DFT results

triclinic ZnGaAlSe₂TeS in P1 | DFT (r2SCAN) (remark: doubtful: it includes the strain energy of another functional's geometry) | E_f -0.80 eV/atom